{"formula": "CsMgF3", "sg": "Pm-3m", "case": "at 300 K", "xc": "DFT-r2SCAN", "lattice heat conductivity [W/mK]": 3.8, "monoisotopic lattice thermal conductivity [W/mK]": 3.8, "lattice thermal conductivity at a crystallite size of 100 nm [W/mK]": 3.0, "lattice thermal diffusivity α_L [mm²/s]": 1.5, "constant-volume heat capacity [MJ/(m³ K)]": 2.52, "heat-capacity-weighted anharmonic phonon linewidth as a percentage of frequency": 4.7}
{"formula": "MgMnSe2", "sg": "P-4m2", "xc": "r2SCAN+rVV10", "rms atomic displacement of magnesium per Cartesian direction at 298 K [Å]": 0.127, "rms atomic displacement of manganese per Cartesian direction at 298 K [Å]": 0.127, "rms atomic displacement of selenium per Cartesian direction at 298 K [Å]": 0.118}
{"formula": "Cu2CdSiS4", "sg": "Pmn21", "xc": "DFT-r2SCAN", "switching energy barrier ΔE (upper limit) [meV per atom]": 249, "polar double-well depth (upper bound) [meV per atom]": 249, "ideal polarisation reversal field (upper limit) [MV/cm]": 53.2, "total-energy difference E(nonpolar reference) − E(polar) [meV per atom]": 249}
{"formula": "PbSb2O6-type strontium metaantimonate", "case": "valence-band holes", "xc": "HSE06 + spin-orbit coupling", "remark": "The holes are so heavy that they may hop rather than move in bands, which the calculation assumes", "300 K Seebeck coefficient when doped to 1e+18 carriers per cubic centimeter [μV/K]": 793, "300 K Seebeck coefficient when doped to 1e+19 carriers per cubic centimeter [μV/K]": 595, "300 K Seebeck coefficient when doped to 1e+20 carriers per cubic centimeter [μV/K]": 397, "300 K Seebeck coefficient when doped to 1e+21 carriers per cubic centimeter [μV/K]": 205}
{"formula": "indium monoselenide (InSe)", "sg": "I4/mmm", "case": "electrons as charge carriers", "xc": "r2SCAN + spin-orbit coupling", "remark": "The undoped crystal's own electrons and holes change the coefficient by 10 μV/K or more up to 10²⁰ per cm³ at 300 K, up to 10²⁰ at 600 K and up to 10²⁰ at 900 K, and the second set's often at heavier doping and lower temperature too. Those values hang on the overlap, and on giving electrons and holes the same relaxation time. r2SCAN can close a real gap. HSE06 gives these bands a gap of 0.13 eV", "900 K Seebeck coefficient when doped to 1e+18 carriers per cubic centimeter [μV/K]": -27, "900 K Seebeck coefficient when doped to 1e+19 carriers per cubic centimeter [μV/K]": -32, "900 K Seebeck coefficient when doped to 1e+20 carriers per cubic centimeter [μV/K]": -72, "900 K Seebeck coefficient when doped to 1e+21 carriers per cubic centimeter [μV/K]": -61}
{"formula": "C40 niobium digermanide", "case": "T/K = 300", "xc": "DFT-r2SCAN", "cubic-to-harmonic force ratio in percent at classical thermal displacements": 14, "percentage share of four-phonon interactions in the scattering of heat-conducting phonons": 9, "wave-like tunneling share of κ_L in percent": 2}
{"formula": "BaBiO2Cl", "sg": "Cmcm", "case": "T/K = 300", "xc": "DFT-r2SCAN", "cubic-to-harmonic force ratio in percent at classical thermal displacements": 17, "percentage share of four-phonon interactions in the scattering of heat-conducting phonons": 9, "wave-like tunneling share of κ_L in percent": 4}
{"formula": "Cu2SiTe2Se", "sg": "Cmc2_1", "case": "electrons as charge carriers", "xc": "HSE06 + spin-orbit coupling", "300 K Seebeck coefficient when doped to 1e+18 carriers per cubic centimeter [μV/K]": -503, "300 K Seebeck coefficient when doped to 1e+19 carriers per cubic centimeter [μV/K]": -308, "300 K Seebeck coefficient when doped to 1e+20 carriers per cubic centimeter [μV/K]": -137, "300 K Seebeck coefficient when doped to 1e+21 carriers per cubic centimeter [μV/K]": -40}
{"formula": "CaCuN", "sg": "P4_2/mmc", "xc": "DFT-r2SCAN", "d_NN(Cu–N) [Å]": 1.83, "d_NN(Ca–N) [Å]": 2.49}
{"formula": "Ti3TeO8", "sg": "P1", "xc": "DFT-r2SCAN", "maximum Pockels coefficient r_max [pm/V]": 6.06, "maximum n³r [pm/V]": 35.4, "maximum electro-optic figure of merit n³r/ε (ε along the field) [pm/V]": 4.31}
{"formula": "SrCaSn2O6", "sg": "Pmc2_1", "xc": "DFT-r2SCAN", "remark": "signs depend on the cell's orientation", "piezoelectric matrix element e15 (stress-charge form) [C/m2]": -0.21, "piezoelectric matrix element e24 (stress-charge form) [C/m2]": -0.19, "piezoelectric matrix element e31 (stress-charge form) [C/m2]": -0.04, "piezoelectric matrix element e32 (stress-charge form) [C/m2]": 0.01, "piezoelectric matrix element e33 (stress-charge form) [C/m2]": 0.00}
{"formula": "MgCd4Se5", "sg": "R3m", "xc": "r2SCAN+rVV10", "specific heat c_v at 298 K [J g⁻¹ K⁻¹]": 0.274}